DFT results

PET-OMat-S (machine-learned potential) predicts that Rh2NiCuAl4 [Amm2, no. 38] has an isotropic shear modulus μ (Hill approximation) of 67.06 GPa, a Young's modulus (Voigt–Reuss–Hill average) of 176.5 GPa, a νH of 0.316, a longitudinal wave velocity of the polycrystalline aggregate of 6.018 km s⁻¹, a transverse elastic wave velocity in the polycrystal of 3.121 km s⁻¹ and an elastic Debye temperature θD of 440.7 K.
MEAM (force field) predicts that V5Co [Cmmm, no. 65] has an isotropic shear modulus μ (Hill approximation) of 58.18 GPa, a Young's modulus (Voigt–Reuss–Hill average) of 155.8 GPa, a νH of 0.339, a longitudinal wave velocity of the polycrystalline aggregate of 5.986 km s⁻¹, a transverse elastic wave velocity in the polycrystal of 2.958 km s⁻¹ and an elastic Debye temperature θD of 419.8 K.
GGA-PBEsol predicts that Ga2Al5As4Bi3 [R3m] has an isotropic shear modulus μ (Hill approximation) of 28.08 GPa, a Young's modulus (Voigt–Reuss–Hill average) of 71.99 GPa, an elastic stiffness c11 of 96.28 GPa, an elastic stiffness c12 of 37.35 GPa, an elastic stiffness c13 of 30.10 GPa and an elastic stiffness c33 of 107.9 GPa.
PET-MAD-S 1.6 (machine-learned potential) gives In3GaAl2N6 [P1] an isotropic shear modulus μ (Hill approximation) of 84.04 GPa, a Young's modulus (Voigt–Reuss–Hill average) of 215.8 GPa, a largest normal-mode wavenumber at the simulation cell's Brillouin-zone center of 722.0 cm-1, an energy per atom referenced to the Pm-ordered phase with 50% unlike pairs of 0.043 meV atom⁻¹, a νH of 0.284 and an empirically predicted hardness HV of 12.69 GPa.
PET-OMat-S (machine-learned potential) predicts that Co2Pd2Fe [I4mm] has an isotropic shear modulus μ (Hill approximation) of 58.88 GPa, a Young's modulus (Voigt–Reuss–Hill average) of 158.2 GPa, an elastic stiffness c11 of 255.8 GPa, an elastic stiffness c12 of 85.48 GPa, an elastic stiffness c13 of 157.4 GPa and an elastic stiffness c33 of 214.8 GPa.
MACE-MPA-0 (machine-learned potential) predicts that Ni2MnFe [Pmm2] has an isotropic shear modulus μ (Hill approximation) of 92.10 GPa, a Young's modulus (Voigt–Reuss–Hill average) of 230.2 GPa, a largest normal-mode wavenumber at the simulation cell's Brillouin-zone center of 268.8 cm-1, a ΔE vs. Pmmm order of -3.336 meV atom⁻¹, a νH of 0.250 and a longitudinal wave velocity of the polycrystalline aggregate of 5.819 km s⁻¹.
r²SCAN gives Sr3MgO4 [Pm-3m, no. 221] an isotropic shear modulus μ (Hill approximation) of 66.67 GPa, a Young's modulus (Voigt–Reuss–Hill average) of 164.4 GPa, an elastic stiffness c11 of 201.9 GPa, an elastic stiffness c12 of 52.87 GPa and an elastic stiffness c44 of 61.90 GPa.
SevenNet-0 (machine-learned potential) predicts that Hg2GePbP4 [I-4] has an isotropic shear modulus μ (Hill approximation) of 15.18 GPa, a Young's modulus (Voigt–Reuss–Hill average) of 41.68 GPa, an elastic stiffness c11 of 69.22 GPa, an elastic stiffness c12 of 46.72 GPa, an elastic stiffness c13 of 47.16 GPa and an elastic stiffness c33 of 73.28 GPa.